Simulation summary

DFT (r2SCAN) predicts that Hf4InSnC2 (hafnium indium tin carbide) (P-6m2) has a bulk modulus B of 144 GPa.
DFT (r2SCAN) gives Pr2Ni3Ge5 (Ibam) a bulk modulus B of 113 GPa.
DFT (r2SCAN) gives BaEr2S4 (barium erbium sulfide) (Pnma) a bulk modulus B of 67 GPa.
r2SCAN+U predicts that Ba2YMn3O8 (barium yttrium manganese oxide) (P4/mmm) has a bulk modulus B of 143 GPa.